Computed values

Within PET-OMat-S (machine-learned potential), VRuCoAg (Pmmm) is found to have a shear modulus (Hill average) of 96.66 GPa, a Young's modulus (Hill average) of 246.4 GPa, a Poisson's ratio (Hill average) of 0.274, a longitudinal speed of sound in a polycrystal of 5.653 km/s, a transverse speed of sound in a polycrystal of 3.152 km/s and an elastic Debye temperature of 437.7 K.